DFT results

Cd3SSeTe [Cc] / EV93 / electron effective mass m* 0.13 mₑ
NbMo3Co3 [P-6m2] / r2SCAN / volume 13.4 Å3/atom